| crystal | symmetry | theory | mean screening shift of Co 2p3/2 [eV] |
|---|---|---|---|
| rhombohedral Mn$_2$Co$_4$GaGe | No. 166 | DFT (r2SCAN) | -0.09 |